Simulation summary

1. rhombohedral MoS2 (0001)/tetragonal InGaP2 (112) [zincblende (110)] interface: r2SCAN+rVV10 with HSE06 band edges valence band offset of MoS2 with respect to InGaP2 -0.18 eV, conduction band offset of MoS2 with respect to InGaP2 -0.55 eV
2. YRh5 on a GaSb (001) substrate: r2SCAN with HSE06 band edges (remark: this method failed its lab check) electron Schottky barrier 0.20 eV, hole Schottky barrier 0.34 eV